Relaxed structures from a DFT study of interstitial C at the Si core of the Frank partial of vacancy type in SiC (P63mc)

They can include metastable forms and reference structures, such as a clean host or a free molecule. Learned potentials proposed many of the starting structures, and made any amorphous part.

The defect in the dipole's cell (C361Si360, charge +2), relaxed in r2SCAN:
721
Lattice="15.9459 -19.0004 0.0069 16.0182 19.0004 0.1043 0 0 12.3107" pbc="T T T"
Si 19.47 -8.441 0.046
C 14.194 -6.482 0.048
C 19.477 -6.554 0.066
Si 15.979 -5.93 0.064
Si 21.229 -5.88 0.072
C 16.028 -4.059 0.095
C 21.241 -4.017 0.09
C 10.708 -3.701 0.064
Si 17.788 -3.443 0.099
Si 22.976 -3.36 0.091
Si 12.547 -3.332 0.096
C 17.868 -1.566 0.131
C 23.081 -1.507 0.114
Si 16.127 -0.938 0.144
Si 21.331 -0.934 0.146
C 8.989 2.865 0.117
C 19.507 3.418 0.132
Si 26.543 3.501 0.103
Si 10.733 3.745 0.149
Si 21.263 3.982 0.127
Si 16.031 4.057 0.139
C 10.688 5.603 0.112
Si 7.117 5.745 0.066
C 21.283 5.844 0.097
C 16.012 5.928 0.113
Si 12.455 6.372 0.113
Si 17.769 6.571 0.106
C 7.125 7.653 0.064
C 12.467 8.25 0.094
C 17.77 8.46 0.087
Si 10.658 8.676 0.086
Si 15.992 9.073 0.088
C 10.663 10.56 0.068
C 12.689 -1.508 0.175
Si 10.978 -0.868 0.227
C 16.135 0.928 0.168
C 21.357 0.913 0.211
Si 14.392 1.551 0.192
Si 19.581 1.552 0.181
C 14.297 3.409 0.151
C 11.043 0.92 0.285
Si 9.223 1.026 0.395
Si 6.359 0.234 1.225
C 7.998 -3.312 1.407
Si 4.463 -2.304 1.424
C 4.496 -0.356 1.352
Si 0.815 0.321 1.447
C 25.353 0.417 1.4
C 16.782 -16.756 1.478
C 18.615 -14.201 1.523
C 13.233 -14.029 1.508
Si 15.034 -13.483 1.521
Si 20.406 -13.519 1.549
C 15.041 -11.567 1.546
C 9.725 -11.061 1.531
Si 13.29 -10.806 1.543
C 7.943 -8.371 1.506
Si 11.515 -8.132 1.543
C 6.165 -5.668 1.479
Si 7.97 -5.215 1.464
C 2.633 -2.903 1.454
Si 27.253 0.508 1.541
C 6.349 2.286 1.48
Si 2.668 2.879 1.474
C 20.4 -11.589 1.574
Si 18.606 -10.999 1.563
C 18.596 -9.099 1.58
C 13.266 -8.919 1.558
C 23.925 -8.749 1.602
Si 16.828 -8.458 1.576
Si 22.117 -8.313 1.596
C 16.842 -6.568 1.599
C 22.118 -6.444 1.608
C 11.519 -6.254 1.557
Si 18.606 -5.943 1.608
Si 13.338 -5.826 1.589
Si 23.869 -5.731 1.611
C 18.642 -4.067 1.632
C 13.396 -3.978 1.631
C 23.853 -3.915 1.614
Si 15.178 -3.418 1.639
Si 20.388 -3.413 1.635
Si 9.816 -3.006 1.606
Si 25.497 -2.988 1.604
C 29.14 -2.981 1.607
Si 24.228 -1.119 1.55
C 30.929 -0.319 1.578
C 27.375 2.537 1.566
Si 29.197 3.034 1.591
Si 8.038 3.308 1.631
Si 23.88 3.825 1.611
C 8.028 5.218 1.617
C 23.93 5.668 1.611
C 18.644 5.929 1.645
Si 9.775 6.094 1.643
Si 25.745 6.059 1.633
Si 15.123 6.534 1.649
Si 20.414 6.511 1.633
C 9.796 7.979 1.627
Si 7.981 8.37 1.605
C 15.123 8.419 1.63
C 20.419 8.391 1.619
Si 23.99 8.748 1.618
Si 13.328 8.934 1.63
Si 18.655 9.078 1.622
C 13.32 10.835 1.612
C 18.644 10.974 1.607
Si 11.51 11.291 1.604
Si 22.201 11.426 1.604
Si 16.861 11.626 1.607
C 11.497 13.214 1.594
C 16.846 13.549 1.592
Si 13.233 14.053 1.602
Si 18.643 14.171 1.583
Si 14.997 16.734 1.579
C 15.274 -1.553 1.68
C 20.471 -1.546 1.673
Si 13.545 -0.915 1.71
Si 18.719 -0.942 1.675
C 13.57 0.927 1.738
C 18.719 0.926 1.702
Si 16.968 1.563 1.7
C 11.68 3.321 1.698
C 16.902 3.437 1.677
C 22.102 3.358 1.676
Si 13.408 3.989 1.685
Si 18.643 4.056 1.668
C 13.372 5.839 1.655
C 9.948 -1.175 1.795
Si 11.828 1.507 1.797
Si 22.204 1.512 1.832
C 8.764 -0.066 2.043
C 7.284 -0.557 2.612
Si 7.183 -2.505 2.902
Si 3.575 0.306 2.927
Si 24.499 1.272 2.858
C 14.044 -16.69 3.021
Si 15.879 -16.095 3.025
Si 8.847 -7.835 3.045
C 8.833 -5.94 3.021
Si 5.315 -4.943 3.011
C 5.348 -3 2.972
C 1.728 -0.327 2.973
C 3.586 2.237 3.005
Si 5.406 2.909 3.029
C 15.912 -14.172 3.054
Si 17.714 -13.555 3.067
Si 12.383 -13.285 3.054
C 17.715 -11.638 3.095
C 12.382 -11.374 3.074
Si 15.943 -10.967 3.09
Si 21.263 -10.889 3.122
Si 10.638 -10.545 3.07
C 15.934 -9.073 3.109
C 21.251 -9 3.129
C 10.602 -8.661 3.076
Si 14.178 -8.359 3.103
Si 19.472 -8.439 3.124
Si 24.8 -8.052 3.146
C 14.194 -6.483 3.126
C 19.48 -6.549 3.144
C 24.804 -6.18 3.148
Si 15.979 -5.93 3.141
Si 21.235 -5.874 3.148
Si 10.661 -5.562 3.095
Si 26.523 -5.279 3.143
C 10.708 -3.7 3.142
Si 22.993 -3.327 3.142
C 26.496 -3.34 3.139
Si 28.171 -2.357 3.125
C 23.163 -1.42 3.126
C 28.091 -0.27 3.09
Si 29.983 0.356 3.107
C 24.707 3.092 3.117
Si 26.55 3.338 3.132
C 5.381 4.871 3.08
C 26.6 5.26 3.147
Si 7.117 5.745 3.143
Si 23.069 6.348 3.15
C 7.126 7.652 3.142
C 10.665 10.558 3.146
C 21.304 10.852 3.144
C 15.978 10.974 3.149
Si 14.179 11.537 3.15
Si 19.539 11.588 3.143
C 14.156 13.475 3.139
C 19.531 13.507 3.124
Si 15.937 14.175 3.13
C 15.914 16.108 3.117
Si 17.739 16.746 3.098
C 16.027 -4.059 3.172
C 21.254 -4.003 3.163
Si 17.787 -3.443 3.174
Si 12.546 -3.332 3.174
C 17.862 -1.568 3.205
Si 16.122 -0.937 3.219
Si 21.358 -0.921 3.205
C 16.126 0.929 3.236
C 8.988 2.865 3.195
C 14.294 3.409 3.227
C 19.493 3.422 3.212
Si 10.733 3.744 3.226
Si 21.245 3.998 3.199
Si 16.028 4.057 3.211
C 10.688 5.603 3.19
C 16.011 5.928 3.19
C 21.274 5.855 3.176
Si 12.456 6.37 3.191
Si 17.767 6.573 3.18
C 12.468 8.248 3.172
C 23.073 8.217 3.153
C 17.769 8.461 3.163
Si 10.66 8.674 3.164
Si 21.319 8.965 3.155
Si 15.991 9.073 3.165
C 12.689 -1.507 3.251
Si 10.978 -0.867 3.304
C 21.283 0.913 3.32
Si 14.386 1.551 3.264
Si 19.542 1.553 3.253
C 11.044 0.92 3.362
Si 9.223 1.026 3.471
Si 6.36 0.234 4.303
C 4.498 -0.356 4.43
Si 7.971 -5.216 4.542
C 7.999 -3.312 4.485
C 2.635 -2.904 4.531
Si 4.464 -2.304 4.501
Si 0.798 0.323 4.521
C 25.258 0.458 4.497
C 16.781 -16.754 4.559
C 18.616 -14.201 4.602
C 13.23 -14.034 4.588
Si 15.032 -13.485 4.597
Si 20.406 -13.52 4.627
C 15.039 -11.568 4.623
C 9.728 -11.088 4.6
Si 18.607 -10.998 4.64
Si 13.285 -10.814 4.618
C 13.265 -8.924 4.634
C 7.945 -8.377 4.582
Si 11.516 -8.132 4.619
C 11.52 -6.254 4.634
C 6.166 -5.67 4.557
Si 24.226 -1.113 4.645
C 30.892 -0.31 4.646
Si 27.188 0.535 4.601
C 6.349 2.286 4.558
Si 2.667 2.878 4.553
C 20.4 -11.59 4.652
C 18.596 -9.098 4.658
C 23.924 -8.753 4.681
Si 16.829 -8.458 4.654
Si 22.117 -8.313 4.673
C 16.842 -6.568 4.677
C 22.118 -6.442 4.685
Si 18.607 -5.943 4.685
Si 13.338 -5.825 4.666
Si 23.865 -5.721 4.682
C 18.642 -4.067 4.708
C 13.395 -3.977 4.708
C 23.843 -3.895 4.683
Si 15.177 -3.417 4.716
Si 20.39 -3.417 4.705
Si 9.817 -3.005 4.684
Si 25.496 -2.983 4.68
C 29.114 -2.942 4.666
C 20.481 -1.553 4.73
Si 18.716 -0.95 4.741
C 27.366 2.525 4.662
Si 29.191 3.033 4.669
Si 8.038 3.308 4.709
C 22.09 3.366 4.743
Si 23.88 3.81 4.664
Si 18.628 4.064 4.738
C 8.028 5.217 4.695
C 23.931 5.653 4.676
C 13.372 5.839 4.733
C 18.638 5.934 4.723
Si 25.753 6.017 4.687
Si 9.776 6.094 4.721
Si 15.123 6.534 4.726
Si 20.407 6.52 4.707
C 9.796 7.978 4.705
Si 7.981 8.368 4.684
C 15.124 8.418 4.708
C 20.416 8.395 4.697
Si 23.992 8.738 4.691
Si 13.328 8.932 4.707
Si 18.653 9.079 4.699
C 13.32 10.831 4.688
C 18.643 10.975 4.685
Si 11.512 11.288 4.684
Si 22.202 11.423 4.681
Si 16.861 11.626 4.684
C 11.498 13.209 4.676
C 16.848 13.548 4.668
Si 13.223 14.07 4.671
Si 18.645 14.171 4.659
Si 14.979 16.746 4.651
C 15.27 -1.553 4.756
Si 13.543 -0.913 4.787
C 13.567 0.928 4.816
C 18.673 0.919 4.767
Si 16.936 1.564 4.774
C 11.679 3.322 4.776
C 16.891 3.438 4.754
Si 13.408 3.989 4.763
C 9.95 -1.175 4.873
Si 11.826 1.508 4.875
Si 22.162 1.526 4.889
C 8.766 -0.066 5.121
C 7.285 -0.556 5.689
C 5.349 -3.001 6.049
Si 7.183 -2.505 5.98
C 1.726 -0.328 6.042
Si 3.575 0.306 6.001
Si 24.448 1.289 5.968
C 14.034 -16.692 6.103
Si 15.875 -16.097 6.103
C 15.909 -14.174 6.132
Si 17.712 -13.557 6.144
Si 12.379 -13.288 6.13
Si 10.635 -10.548 6.138
C 10.601 -8.663 6.149
Si 8.847 -7.836 6.12
C 8.833 -5.941 6.098
Si 5.315 -4.943 6.088
C 3.585 2.236 6.083
Si 5.406 2.909 6.107
C 17.714 -11.639 6.172
C 12.378 -11.377 6.154
Si 15.942 -10.968 6.166
Si 21.263 -10.889 6.2
C 15.933 -9.074 6.186
C 21.251 -9 6.207
Si 14.178 -8.359 6.177
Si 19.471 -8.44 6.202
Si 24.799 -8.051 6.22
C 14.194 -6.483 6.202
C 19.479 -6.55 6.222
C 24.802 -6.179 6.218
Si 15.978 -5.93 6.218
Si 21.234 -5.876 6.225
Si 10.661 -5.562 6.172
Si 26.519 -5.279 6.221
C 16.025 -4.059 6.249
C 21.25 -4.004 6.24
C 10.708 -3.7 6.219
Si 22.988 -3.326 6.219
C 26.486 -3.341 6.221
Si 28.154 -2.358 6.2
C 23.145 -1.411 6.21
C 28.022 -0.265 6.177
Si 29.96 0.359 6.182
C 24.692 3.096 6.192
Si 26.54 3.335 6.203
Si 21.229 4.019 6.245
C 5.381 4.87 6.159
C 26.594 5.255 6.225
Si 7.117 5.744 6.222
Si 23.07 6.341 6.221
C 7.125 7.652 6.221
C 12.468 8.247 6.25
C 23.073 8.211 6.228
C 17.769 8.462 6.242
Si 10.659 8.674 6.242
Si 21.319 8.964 6.233
Si 15.991 9.073 6.243
C 10.664 10.558 6.224
C 21.304 10.85 6.222
C 15.978 10.973 6.226
Si 14.179 11.536 6.221
Si 19.539 11.587 6.22
C 14.156 13.473 6.203
C 19.532 13.506 6.201
Si 15.937 14.174 6.201
C 15.913 16.106 6.183
Si 17.738 16.745 6.17
Si 17.785 -3.445 6.25
Si 12.547 -3.331 6.252
C 17.857 -1.568 6.275
C 12.69 -1.507 6.33
Si 21.334 -0.951 6.272
Si 16.117 -0.937 6.293
C 16.115 0.93 6.319
C 21.203 0.894 6.339
Si 14.379 1.551 6.345
Si 19.454 1.56 6.304
C 8.989 2.865 6.273
C 14.292 3.41 6.307
C 19.482 3.425 6.283
Si 10.733 3.744 6.304
Si 16.025 4.059 6.292
C 10.688 5.603 6.268
C 16.01 5.929 6.269
C 21.27 5.861 6.251
Si 12.456 6.37 6.269
Si 17.766 6.574 6.259
Si 10.979 -0.867 6.382
C 11.045 0.921 6.441
Si 9.224 1.026 6.55
Si 6.36 0.234 7.379
C 4.497 -0.357 7.505
C 16.777 -16.758 7.636
C 6.165 -5.669 7.634
Si 7.97 -5.216 7.619
C 7.999 -3.312 7.562
C 2.634 -2.905 7.606
Si 4.463 -2.305 7.577
Si 0.808 0.32 7.588
C 6.35 2.286 7.636
Si 2.666 2.877 7.631
C 18.614 -14.202 7.679
C 13.225 -14.035 7.669
Si 15.029 -13.487 7.673
Si 20.405 -13.519 7.705
C 15.038 -11.57 7.7
C 20.399 -11.589 7.731
C 9.717 -11.069 7.67
Si 18.606 -11 7.718
Si 13.288 -10.807 7.692
C 18.595 -9.1 7.735
C 13.265 -8.92 7.709
Si 16.827 -8.459 7.731
C 7.942 -8.374 7.659
Si 22.117 -8.313 7.75
Si 11.515 -8.133 7.694
C 11.519 -6.255 7.711
Si 13.338 -5.826 7.743
C 29.132 -2.983 7.716
C 30.908 -0.322 7.703
C 25.117 0.516 7.734
Si 27.151 0.543 7.705
Si 29.183 3.028 7.749
Si 23.883 3.791 7.743
Si 25.736 6.05 7.748
C 16.847 13.547 7.743
Si 13.231 14.052 7.735
Si 18.644 14.17 7.736
Si 14.989 16.73 7.717
C 23.924 -8.749 7.759
C 16.84 -6.57 7.754
C 22.117 -6.443 7.762
Si 18.604 -5.946 7.763
Si 23.866 -5.726 7.753
C 18.635 -4.071 7.785
C 13.396 -3.978 7.786
C 23.845 -3.907 7.752
Si 15.178 -3.417 7.794
Si 20.38 -3.427 7.781
Si 9.817 -3.005 7.761
Si 25.484 -2.973 7.756
C 15.274 -1.552 7.836
C 20.449 -1.56 7.795
Si 24.177 -1.11 7.768
Si 18.697 -0.949 7.815
C 27.345 2.537 7.763
Si 8.039 3.307 7.786
C 16.892 3.439 7.834
C 22.074 3.36 7.806
Si 13.408 3.989 7.843
Si 18.629 4.067 7.823
C 8.028 5.217 7.773
C 23.917 5.641 7.753
C 13.372 5.839 7.812
C 18.64 5.934 7.802
Si 9.776 6.094 7.799
Si 15.123 6.534 7.806
Si 20.409 6.517 7.792
C 9.796 7.978 7.783
Si 7.981 8.37 7.762
C 15.124 8.419 7.786
C 20.418 8.393 7.776
Si 23.987 8.745 7.766
Si 13.327 8.934 7.784
Si 18.654 9.078 7.778
C 13.319 10.834 7.765
C 18.644 10.974 7.762
Si 11.51 11.29 7.762
Si 22.201 11.425 7.759
Si 16.861 11.626 7.761
C 11.496 13.212 7.755
Si 13.545 -0.914 7.867
C 13.569 0.928 7.899
C 18.666 0.926 7.855
Si 16.928 1.564 7.858
Si 21.773 1.612 7.859
C 11.68 3.321 7.855
C 9.95 -1.175 7.951
Si 11.827 1.508 7.955
C 8.766 -0.066 8.198
C 7.284 -0.556 8.767
C 5.348 -3 9.127
Si 7.183 -2.505 9.057
C 1.728 -0.329 9.117
Si 3.577 0.305 9.077
Si 15.873 -16.103 9.183
C 15.903 -14.179 9.21
Si 17.71 -13.559 9.222
Si 12.389 -13.256 9.204
C 17.712 -11.641 9.25
C 12.389 -11.355 9.231
Si 15.941 -10.969 9.244
Si 10.635 -10.544 9.216
C 10.6 -8.661 9.226
Si 8.846 -7.835 9.197
C 8.832 -5.94 9.175
Si 10.661 -5.562 9.249
Si 5.315 -4.943 9.166
Si 28.206 -2.436 9.245
C 23.059 -1.503 9.249
C 28.131 -0.422 9.179
Si 30.029 0.33 9.244
C 3.587 2.236 9.159
Si 5.407 2.908 9.184
Si 26.532 3.506 9.246
C 5.381 4.87 9.236
Si 17.74 16.744 9.247
Si 21.263 -10.887 9.278
C 15.932 -9.074 9.263
C 21.252 -8.996 9.286
Si 14.178 -8.357 9.255
Si 19.47 -8.442 9.281
Si 24.797 -8.045 9.3
C 19.475 -6.554 9.3
C 14.194 -6.482 9.279
C 24.8 -6.167 9.299
Si 15.979 -5.93 9.296
Si 21.228 -5.882 9.303
Si 26.517 -5.273 9.301
C 16.026 -4.059 9.328
C 21.236 -4.019 9.318
C 10.709 -3.701 9.297
Si 17.786 -3.444 9.331
Si 22.969 -3.359 9.282
Si 12.547 -3.332 9.33
C 26.488 -3.321 9.296
Si 21.303 -0.966 9.326
C 30.036 2.284 9.285
C 24.7 3.173 9.277
C 26.594 5.36 9.28
C 10.688 5.603 9.346
Si 7.117 5.745 9.299
C 16.012 5.928 9.348
C 21.279 5.852 9.332
Si 23.075 6.345 9.305
Si 12.455 6.371 9.347
Si 17.768 6.573 9.341
C 7.125 7.653 9.298
C 12.467 8.25 9.327
C 23.076 8.214 9.306
C 17.77 8.461 9.321
Si 10.658 8.676 9.319
Si 21.32 8.965 9.312
Si 15.992 9.072 9.321
C 10.662 10.56 9.301
C 21.304 10.851 9.3
C 15.978 10.973 9.304
Si 14.179 11.535 9.3
Si 19.539 11.588 9.298
C 14.156 13.473 9.282
C 19.531 13.506 9.279
Si 15.938 14.172 9.279
C 15.914 16.104 9.26
C 17.864 -1.566 9.362
C 12.691 -1.507 9.408
Si 16.122 -0.938 9.378
C 16.126 0.929 9.408
C 21.267 0.892 9.402
Si 24.924 1.377 9.443
Si 14.385 1.551 9.429
Si 19.482 1.56 9.395
C 8.989 2.865 9.351
C 14.295 3.409 9.386
C 19.494 3.423 9.364
Si 10.733 3.745 9.383
Si 21.246 4.006 9.383
Si 16.028 4.058 9.373
Si 10.979 -0.868 9.461
C 11.045 0.92 9.52
Si 9.224 1.026 9.628
Si 6.36 0.234 10.457
C 7.998 -3.312 10.64
C 4.497 -0.356 10.583
C 16.782 -16.759 10.711
C 13.213 -14.034 10.744
C 7.943 -8.372 10.737
C 6.165 -5.668 10.712
Si 7.97 -5.215 10.697
C 2.633 -2.904 10.685
Si 4.463 -2.304 10.656
Si 0.819 0.318 10.669
C 6.35 2.286 10.713
Si 2.669 2.878 10.707
C 18.614 -14.202 10.756
Si 15.025 -13.488 10.753
Si 20.406 -13.519 10.782
C 15.038 -11.57 10.778
C 20.399 -11.59 10.807
C 9.725 -11.059 10.757
Si 18.605 -11 10.795
Si 13.292 -10.799 10.773
C 18.595 -9.101 10.813
C 13.266 -8.914 10.788
C 23.925 -8.748 10.836
Si 16.827 -8.459 10.809
Si 22.122 -8.304 10.828
Si 11.514 -8.132 10.773
C 16.84 -6.569 10.832
C 22.127 -6.426 10.841
C 11.519 -6.254 10.789
Si 18.605 -5.944 10.841
Si 13.338 -5.826 10.821
Si 23.881 -5.694 10.837
C 23.864 -3.843 10.839
Si 9.816 -3.006 10.839
C 29.135 -2.979 10.814
Si 25.511 -2.883 10.834
Si 23.905 -1.064 10.831
C 30.925 -0.327 10.791
Si 27.486 0.062 10.794
C 23.837 0.75 10.812
C 26.365 1.433 10.776
C 27.25 2.758 10.817
Si 29.16 3.025 10.825
Si 23.889 3.834 10.847
C 23.929 5.672 10.846
Si 25.745 6.066 10.849
Si 7.98 8.37 10.839
Si 23.989 8.747 10.848
C 13.32 10.834 10.843
C 18.644 10.974 10.84
Si 11.511 11.289 10.838
Si 22.201 11.426 10.837
Si 16.861 11.625 10.839
C 11.498 13.21 10.828
C 16.846 13.548 10.823
Si 13.234 14.049 10.823
Si 18.643 14.171 10.814
Si 14.998 16.726 10.801
C 18.64 -4.067 10.865
C 13.396 -3.978 10.864
Si 15.178 -3.418 10.873
Si 20.388 -3.42 10.866
C 15.274 -1.553 10.915
C 20.477 -1.548 10.894
Si 18.719 -0.951 10.905
Si 13.546 -0.915 10.945
C 18.721 0.921 10.947
Si 22.147 1.477 10.94
Si 16.961 1.563 10.941
Si 8.038 3.308 10.864
C 11.68 3.321 10.933
C 22.117 3.329 10.891
C 16.901 3.436 10.913
Si 13.409 3.989 10.921
Si 18.64 4.059 10.91
C 8.028 5.218 10.85
C 13.372 5.839 10.89
C 18.644 5.93 10.881
Si 9.775 6.095 10.877
Si 15.123 6.534 10.884
Si 20.415 6.513 10.875
C 9.795 7.979 10.86
C 15.124 8.419 10.864
C 20.42 8.391 10.854
Si 13.328 8.934 10.862
Si 18.655 9.078 10.856
C 9.949 -1.176 11.029
C 13.57 0.927 10.977
Si 11.828 1.507 11.033
C 8.765 -0.066 11.276
C 7.284 -0.557 11.845
Si 7.182 -2.505 12.135
Si 24.982 1.357 12.121
C 14.028 -16.713 12.249
Si 5.314 -4.942 12.244
C 5.347 -3 12.205
C 1.73 -0.329 12.201
Si 3.577 0.306 12.157
C 3.587 2.237 12.237
Si 15.877 -16.101 12.254
C 15.906 -14.177 12.285
Si 17.712 -13.558 12.298
Si 12.392 -13.255 12.293
C 17.714 -11.64 12.328
C 12.391 -11.354 12.307
Si 15.942 -10.968 12.322
Si 10.638 -10.541 12.302
C 15.933 -9.073 12.341
C 10.601 -8.658 12.307
Si 14.178 -8.357 12.335
Si 8.846 -7.834 12.277
C 8.832 -5.939 12.253
Si 10.661 -5.562 12.328
Si 30.051 0.329 12.349
Si 5.407 2.909 12.261
C 5.381 4.871 12.313
C 15.915 16.105 12.345
Si 17.741 16.745 12.329
Si 21.263 -10.887 12.354
C 21.252 -8.996 12.36
Si 24.798 -8.046 12.374
C 24.802 -6.168 12.374
Si 26.52 -5.272 12.369
C 26.498 -3.319 12.365
Si 28.22 -2.433 12.383
C 28.198 -0.411 12.389
C 24.713 3.148 12.389
C 26.599 5.357 12.408
Si 23.073 6.353 12.39
C 23.075 8.221 12.388
Si 21.32 8.967 12.39
C 21.304 10.853 12.378
C 15.978 10.974 12.382
Si 14.179 11.536 12.381
Si 19.539 11.589 12.376
C 14.156 13.474 12.368
C 19.53 13.507 12.357
Si 15.938 14.172 12.361
